DFT results

| compound | system | method | remark | overall barrier height with desorption, max(Ej − Ei) for state j after state i [eV] |
|---|---|---|---|---|
| β-PbF₂(111) slab | ligand transfer F* + SiHCl(CH3)2 → Cl* + SiHF(CH3)2, which hands Cl to a top Pb atom (originally bonded to 7 F), cell area 1.35 nm² | RPBE//r2SCAN+rVV10 | r2SCAN+rVV10 missed its lab check on barriers; a more strongly bound state lies off this path | 0.84 |